Crystal  System  Functional  Remark  Result
Im-3m W(111) on Pnma SnS(100)  -  r2SCAN+rVV10  -  closest atomic contact across the interface 2.44 Å; interfacial dipole energy 0.37 eV
Ag(001) on a layered boron nitride-structured BN(0001) substrate  -  r2SCAN+rVV10 with HSE06 band edges  -  Schottky barrier Φ$_{n}$ 2.81 eV
TaNi$_{2}$/Ge(111) metal-semiconductor junction  -  r2SCAN with HSE06 band edges  this method failed its lab check  Schottky barrier Φ$_{n}$ 0.56 eV; Schottky barrier Φ$_{p}$ 0.09 eV
crystalline TaZr on amorphous HfO2 with 4.5 O/nm² between them  -  r2SCAN with HSE06 band edges  a learned potential made the glass; doubtful  Schottky barrier Φ$_{p}$ 4.331 eV
Cu(111) on Ta3N5(110) (pseudobrookite structure)  -  r2SCAN+rVV10  -  interface spacing 1.73 Å
TiB2 on Ge(111)  -  r²SCAN  -  γ$_{int}$ 1.82 J m⁻²
1L-InSe/1L-SnSe  -  r2SCAN+rVV10  -  binding energy E$_{b}$ 16.48 meV/Å²; interlayer separation 3.361 Å; interface dipole potential step 0.025 eV
1L-MoSe$_{2}$/1L-WSeTe  -  HSE06 with r2SCAN's spin-orbit shift  -  calculated band gap of the bottom layer 1.493 eV; calculated band gap of the top layer 1.795 eV
interstitial F at the Al(001)/Si(001) interface  at a coverage of 1.69 × 10¹⁴ atoms cm⁻²  HSE06  another sort of site lies lower; the contact is strongly strained; a lone dopant may differ; an idealized interface; the same calculation in r2SCAN failed its lab check  E$_{rel}$ of an interstitial in bulk Si vs. the main interface site 2.25 eV; energy of an interstitial at the interface relative to the main interface site 0.00 eV; E$_{rel}$ of an interstitial in bulk Al vs. the main interface site 1.64 eV
Si$_{2}$CN$_{4}$(100) on NiAl(110)  -  r2SCAN+rVV10  this method missed its lab check  out-of-plane high-frequency dielectric constant of the film 2.89
I4/mcm CuAl2(110) on Pm-3m ScF3(100)  -  r2SCAN+rVV10  this method failed a lab check: work of separation  work per unit area to separate the interface into two free surfaces 0.62 J m⁻²
NiGe(011) on MgPSe$_{3}$(0001)  -  r2SCAN+rVV10  this method failed a lab check: work of separation  work per unit area to separate the interface into two free surfaces 0.30 J m⁻²